{"compound": "rock-salt MgSe", "space_group": "Fm-3m", "method": "hybrid DFT (HSE06)", "median energy of optical excitations [eV]": 6.718}
{"compound": "triclinic ZnCuMo2O8", "space_group": "P-1", "method": "DFT (PBEsol)", "median energy of optical excitations [eV]": 4.562}
{"compound": "ScInCrWO8", "space_group": "P3m1", "method": "DFT (r2SCAN)", "median energy of optical excitations [eV]": 5.881}
{"compound": "corundum-type In2O3", "method": "TM", "median energy of optical excitations [eV]": 7.244}